Computed values

compound  method  remark  result
Cd0.75Mg0.25Te–CdS0.125Te0.875 heterointerface, coherently strained to (001)-oriented CdTe  HSE06 with spin–orbit coupling  -  conduction band lineup (second layer measured from the first layer) -0.415 eV; valence band lineup (first layer measured from the second layer) -0.129 eV; calculated energy gap of the first layer 1.643 eV; calculated energy gap of the second layer 1.099 eV
InAs0.25P0.75/In0.375Ga0.625As on InP(001)  HSE06 with spin–orbit coupling  -  conduction band lineup (second layer measured from the first layer) -0.184 eV; valence band lineup (first layer measured from the second layer) -0.308 eV; calculated energy gap of the first layer 1.094 eV; calculated energy gap of the second layer 0.602 eV
Ca0.5Pb0.5GeO3–lanthanum aluminate heterointerface, coherently strained to (001)-oriented Ca0.5Pb0.5GeO3  a dielectric-dependent hybrid with spin–orbit coupling  this method failed a lab check: barrier for electrons  conduction band lineup (second layer measured from the first layer) 2.612 eV
Al0.3125Ga0.6875N–In0.125Al0.625Ga0.25N heterointerface, coherently strained to (0001)-oriented GaN  HSE06 with spin–orbit coupling  -  conduction band lineup (second layer measured from the first layer) -0.016 eV; calculated energy gap of the first layer 3.795 eV; calculated energy gap of the second layer 3.817 eV
NaTa0.5Sb0.5O3/LaAl0.5Sc0.5O3 on LaAl0.5Sc0.5O3(001)  a dielectric-dependent hybrid with spin–orbit coupling  this method failed a lab check: barrier for electrons  conduction band lineup (second layer measured from the first layer) 1.715 eV
AlP0.875Sb0.125–Si0.0625Ge0.9375 heterointerface, coherently strained to (110)-oriented Ge  HSE06 with spin–orbit coupling  this method failed a lab check: barrier for electrons  conduction band lineup (second layer measured from the first layer) 0.219 eV
In0.75Al0.25Sb–In0.875Ga0.125P0.375Sb0.625 heterointerface, coherently strained to (001)-oriented In0.75Al0.25Sb  HSE06 with spin–orbit coupling  a layer has next to no gap  conduction band lineup (second layer measured from the first layer) -0.494 eV; valence band lineup (first layer measured from the second layer) -0.015 eV; calculated energy gap of the first layer 0.529 eV; calculated energy gap of the second layer 0.020 eV
Hg0.0625Cd0.8125Mg0.125Se–aluminum antimonide heterointerface, coherently strained to (110)-oriented Hg0.125Zn0.875Te  HSE06 with spin–orbit coupling  this method failed a lab check: barrier for electrons  conduction band lineup (second layer measured from the first layer) 1.322 eV
ZnSe0.6875Te0.3125–Hg0.1875Mg0.8125S heterointerface, coherently strained to (001)-oriented Hg0.4375Mg0.5625S  HSE06 with spin–orbit coupling  -  conduction band lineup (second layer measured from the first layer) -0.246 eV; valence band lineup (first layer measured from the second layer) 1.539 eV; calculated energy gap of the first layer 1.866 eV; calculated energy gap of the second layer 3.159 eV
In0.5625Ga0.4375As0.9375P0.0625–indium phosphide heterointerface, coherently strained to (001)-oriented InP  HSE06 with spin–orbit coupling  -  conduction band lineup (second layer measured from the first layer) 0.310 eV; valence band lineup (first layer measured from the second layer) 0.415 eV; calculated energy gap of the first layer 0.659 eV; calculated energy gap of the second layer 1.384 eV
Si0.46875Ge0.53125/Si0.59375Ge0.3125Sn0.09375 on Si0.5625Ge0.4375(110)  HSE06 with spin–orbit coupling  -  conduction band lineup (second layer measured from the first layer) -0.162 eV; valence band lineup (first layer measured from the second layer) -0.093 eV; calculated energy gap of the first layer 0.940 eV; calculated energy gap of the second layer 0.685 eV
β-Al0.5In0.25Ga1.25O3–β-Al0.5In0.5GaO3 heterointerface, coherently strained to (010)-oriented β-Ga2O3  a dielectric-dependent hybrid with spin–orbit coupling  -  conduction band lineup (second layer measured from the first layer) -0.346 eV; calculated energy gap of the first layer 5.172 eV; calculated energy gap of the second layer 4.691 eV